| Crystal | Space group | System | Method | Result |
|---|---|---|---|---|
| Au1 In1 Sc1 Zn1 | F-43m | substitutional copper on the zinc site, 1/8 substitution | r2SCAN | unit cell dimension a 6.653 Å; ⟨dNN⟩ (dopant site, 8-fold coordination) 2.845 Å; per-atom volume change ΔV/V0 -0.606 % |
| Mn2Fe9Co5 | P4/mmm | - | PBEsol | unit cell dimension a 5.618 Å; length of lattice vector c 5.553 Å |
| B1 I12 Zr6 | R-3 | substitutional hafnium on the zirconium site, 1/12 substitution | r2SCAN | unit cell dimension a 14.83 Å; length of lattice vector c 10.25 Å; mean dopant–nearest-neighbour distance 2.286 Å; per-atom volume change ΔV/V0 -0.034 % |
| Co5NiAl6 | P2/m | - | r2SCAN | unit cell dimension a 6.345 Å; cell parameter along the b axis 2.826 Å; length of lattice vector c 8.015 Å; density ρ 6.287 g cm⁻³; average nearest-neighbor distance ⟨dNN⟩ 2.443 Å; lattice angle β of the conventional cell 108.7 degrees |
| Au1 Ca8 Pt5 | I-4 | substitutional strontium on the calcium site (3-fold site), 1/16 substitution | r2SCAN | unit cell dimension a 8.815 Å; length of lattice vector c 8.794 Å; ⟨dNN⟩ (dopant site, 3-fold coordination) 2.980 Å; per-atom volume change ΔV/V0 1.170 % |
| Cu2 Mn1 Pt1 | I4/mmm | substitutional gallium on the copper site, Ga doping level: 10% | r2SCAN | unit cell dimension a 3.756 Å; length of lattice vector c 7.570 Å; ⟨dNN⟩ (dopant site, 12-fold coordination) 2.682 Å; per-atom volume change ΔV/V0 0.868 % |
| SrCuInSe3 | P21/m | - | HSE06 | unit cell dimension a 8.440 Å; cell parameter along the b axis 4.090 Å; length of lattice vector c 8.832 Å; density ρ 5.648 g cm⁻³; average nearest-neighbor distance ⟨dNN⟩ 2.668 Å; lattice angle β of the conventional cell 104.1 degrees |
| double perovskite Ca3ReO6 | - | - | r2SCAN | unit cell dimension a 5.499 Å; cell parameter along the b axis 5.811 Å; length of lattice vector c 9.677 Å |
| Al1 Pt1 Y4 Zn2 | R-3m | substitutional gallium on the zinc site, 1/8 substitution | r2SCAN | unit cell dimension a 5.028 Å; length of lattice vector c 24.54 Å; ⟨dNN⟩ (dopant site, 14-fold coordination) 3.291 Å; per-atom volume change ΔV/V0 0.138 % |
| W2Mo2Ni | P1 | - | r2SCAN | unit cell dimension a 3.196 Å; cell parameter along the b axis 5.096 Å; length of lattice vector c 5.092 Å; density ρ 13.74 g cm⁻³; average nearest-neighbor distance ⟨dNN⟩ 2.648 Å; mean separation ⟨d⟩ between nickel and its 14 closest neighbors 2.862 Å |
| Ag3 Al10 Au9 Cd2 Sr6 | P2 | far configuration | r2SCAN | unit cell dimension a 6.383 Å; cell parameter along the b axis 10.62 Å; length of lattice vector c 10.19 Å; shortest Cd–Cd distance 6.590 Å |
| Ag4 Al1 Zn2 | Cmmm | - | r2SCAN | unit cell dimension a 6.908 Å; cell parameter along the b axis 8.268 Å; length of lattice vector c 4.157 Å |